DFT results

Calculations on a P$_\text{S}$ center (next to 3 Pt) in SnPtS$_{2}$Se$_{2}$ in P3m1 (1 in 8) with PBE+D3(BJ) yield an energy of substitution of 0.66 eV.